[r2SCAN meta-GGA] La2Fe9Al in Cmmm: elastic constant C44 = 60.0 GPa, elastic constant C55 = 61.5 GPa, elastic constant C66 = 34.1 GPa
[r2SCAN meta-GGA] Al4Ag6Ba in P-6m2: elastic constant C11 = 114 GPa, elastic constant C12 = 69.2 GPa, elastic constant C13 = 48.7 GPa, elastic constant C33 = 120 GPa, elastic constant C44 = 28.8 GPa
[r2SCAN meta-GGA] RuTi2Hf in Immm: elastic constant C11 = 291 GPa, elastic constant C12 = 93.3 GPa, elastic constant C13 = 91.3 GPa, elastic constant C22 = 270 GPa, elastic constant C23 = 88.8 GPa, elastic constant C33 = 249 GPa
[r²SCAN+rVV10] Mn2PtS6 in C2/m: elastic constant C11 = 51.1 GPa, elastic constant C12 = 23.4 GPa, elastic constant C13 = 42.9 GPa, elastic constant C22 = 148 GPa, elastic constant C23 = 24.5 GPa, elastic constant C33 = 68.6 GPa
[r²SCAN+rVV10] Bi4In3Ca in C2/m: elastic constant C11 = 56.5 GPa, elastic constant C12 = 41.7 GPa, elastic constant C13 = 37.6 GPa, elastic constant C22 = 53.8 GPa, elastic constant C23 = 43.7 GPa, elastic constant C33 = 57.4 GPa
[r²SCAN+U] Fe6O5F7 in P1: elastic constant C45 = -5.5 GPa, elastic constant C46 = -14.4 GPa, elastic constant C56 = 26.2 GPa
[r2SCAN meta-GGA] Pd6AuIn in C2/m: elastic constant C44 = 68.7 GPa, elastic constant C55 = 42.8 GPa, elastic constant C66 = 68.8 GPa, elastic constant C15 = -22.7 GPa, elastic constant C25 = 2.4 GPa, elastic constant C35 = 22.4 GPa
[r2SCAN meta-GGA] Pd9ZnIn2 in P4/mmm: elastic constant C11 = 182 GPa, elastic constant C12 = 152 GPa, elastic constant C13 = 158 GPa, elastic constant C33 = 178 GPa, elastic constant C44 = 65.9 GPa, elastic constant C66 = 62.3 GPa